LaCeNi2Bi2 (space group P-4m2) by PET-OMat-S (machine-learned potential) -> lowest optical phonon at the zone centre (negative if imaginary) 56.76 cm⁻¹
SrCaBi6 (space group Amm2) by MACE-MPA-0 (machine-learned potential) -> volume 32.2 Å³ per atom